DFT results

formula & space group & system & method & remark & result \\
\hline
wurtzite GaN & - & O interstitial (O$_{i}$), charge -1, spin 1/2, about Cs symmetry, nucleus: Ga with 4 N at 1.83 to 1.97 Å, 1.83 Å from the atom with the most spin & r2SCAN on HSE06 geometries & this charge is never the stable one; the sign means little, as η is near 1 & quadrupole coupling eQVzz/h of ⁶⁹Ga -23.0 MHz \\
beta-Ga$_2$O$_3$ & - & O-O pair (O$_{i}$–O$_{i}$), charge -1, spin 1/2, about Ci symmetry, nucleus: Ga with 4 O at 1.84 to 1.88 Å, 2.48 Å from the atom with the most spin, mean of 2 alike & PBEsol on HSE06 geometries & this charge is never the stable one & quadrupole coupling eQVzz/h of ⁶⁹Ga -14.0 MHz; net spin on the atom (in its Voronoi cell) 0.001 electrons \\
InGaZnO$_4$ & P2/m & F-Al pair (F$_{i}$–Al$_{Ga}$), Ga and Zn ordered in rows, charge +2, spin 3/2, about C1 symmetry, nucleus: Ga with 5 O at 1.89 to 2.10 Å, 4.38 Å from the atom with the most spin & DD-PBE0 on HSE06 geometries & - & quadrupole coupling eQVzz/h of ⁶⁹Ga 12.9 MHz; net spin on the atom (in its Voronoi cell) -0.013 electrons \\